Computed values

clean ruthenium (0001) versus OH-terminated amorphous SiO2 (4.1 OH/nm²), initial uptake of (ethylcyclopentadienyl)(pyrrolyl)ruthenium after the inhibitor bis(dimethylamino)dimethylsilane (100 Pa; a layer with a one-molecule gap in each cell wherever it stays), precursor pressure of 10 Pa by transition-state theory on r2SCAN+rVV10 (no better than guessing on published processes) (remark: this method missed its lab check on sticking probabilities; first steps on ideal surfaces, not a film's selectivity; one patch of a glass that a learned potential made; the slab has a lower form; this approach missed its lab check on selectivity; uptake on Ru(0001) is rough; uptake on SiO2 is rough) -> decadic logarithm of the uptake rate ratio r(Ru(0001))/r(SiO2) at 150 °C 14.2, decadic logarithm of the uptake rate ratio r(Ru(0001))/r(SiO2) at 350 °C 6.4